DFT results

With RPBE//rev-vdW-DF2, we obtain for the elementary step Ru(C$_2$H$_5$)(CO)$_2$* + * → Ru(C$_2$H$_5$)(CO)* + CO* on Ru(0001) an activation energy (E$_a$) relative to the adsorbed reactant state of 0.31 eV. Calculations on surface decomposition of (CH$_3$)$_3$CNH$_2$* to (CH$_3$)$_3$CNH* + H* on the Si termination of tetragonal-phase MoSi$_2$(112) with optB88-vdW//rev-vdW-DF2 (remark: the same calculation in rev-vdW-DF2 missed its lab check) yield an activation energy (E$_a$) relative to the adsorbed reactant state of 1.01 eV and a transition-state energy referenced to the vapour-phase reactant of -0.40 eV. Calculations on the reaction Rh(acac)(cod)* → Rh(cod)* + acac* on Rh(211) (acac: acetylacetonate, cod: 1,5-cyclooctadiene) with optB88-vdW//rev-vdW-DF2 (remark: the same calculation in rev-vdW-DF2 missed its lab check; DFT didn't follow the whole path) yield an activation energy (E$_a$) relative to the adsorbed reactant state of 0.29 eV and a transition-state energy referenced to the vapour-phase reactant of -2.72 eV. With RPBE//rev-vdW-DF2, we obtain for the reaction Ni(PF3)* → Ni* + PF3* on Al/Ni-terminated NiAl(110) (remark: an earlier saddle may be higher; the saddle is mainly another motion than the bond's breaking) an activation energy (E$_a$) relative to the adsorbed reactant state of 1.04 eV. Calculations on the reaction IrCp(CO)2* → Ir(CO)2* + (Cp)* on Ir(111) with RPBE//rev-vdW-DF2 yield an activation energy (E$_a$) relative to the adsorbed reactant state of 0.43 eV and a transition-state energy referenced to the vapour-phase reactant of -0.93 eV. Calculations on the reaction SiBr3* → SiBr2* + Br* on Si-terminated TiSi(210) (axes b < c < a) with r²SCAN+rVV10//rev-vdW-DF2 (remark: the same calculation in rev-vdW-DF2 missed its lab check) yield an activation energy (E$_a$) relative to the adsorbed reactant state of 0.11 eV. Calculations on the reaction SiH2OH* → SiHOH* + H* on Mo(110) with RPBE//rev-vdW-DF2 yield an activation energy (E$_a$) relative to the adsorbed reactant state of 0.09 eV. Calculations on the bond scission of adsorbed CH$_3$CH(CH$_2$)OH that gives CH$_3$CH(CH)OH* and H* on cobalt (0001) with rev-vdW-DF2 (remark: this method missed its lab check) yield an activation energy (E$_a$) relative to the adsorbed reactant state of 0.42 eV.